Calculated properties

At the r2SCAN+rVV10 level, 2H-molybdenum ditelluride [P63/mmc] shows a crystal density of 7.57 g/cm³, an energy above the convex hull of competing phases of -79 meV per atom and a cohesive energy Ec of 3.98 eV per atom. When MoTe2 (P63/mmc) is measured, the density is 7.7 g/cm³ and the cohesive energy is 4.05 eV per atom (heats of formation).
According to r2SCAN, Pt3B [Cm] has a formation energy of -0.2 eV per atom.
At the PET-MAD, harmonic, on a structure that the potential relaxed and DFT didn't level, MgPtAl2 [Cmcm] (element: Pt) shows a lowest Γ-point optical phonon frequency from a machine-learned potential (negative if imaginary) of 84 cm^-1, a highest Γ-point phonon frequency without LO-TO splitting (machine-learning potential) of 310 cm^-1, a lowest vibrational wavenumber among modes that double the unit cell (machine-learned force field, negative when imaginary) of 52 cm^-1, a largest imaginary phonon frequency from a machine-learning potential (given as negative, 0 if none) of 0 cm^-1, a MLIP maximum phonon frequency of 327 cm^-1 and a first moment of the normalised phonon DOS from a machine-learned potential of 200 cm^-1.
According to r2SCAN, NbKO2 [P63/mmc] has a magnetic moment of 0.0 μB/atom.